{"compound": "GaSiGe2", "space_group": "P1", "system": "P1 order with 62% unlike pairs", "method": "PBE+D3(BJ)", "remark": "doubtful: it includes the strain energy of another functional's geometry", "total-energy difference E − E(ordered P2) [meV per atom]": -1.829}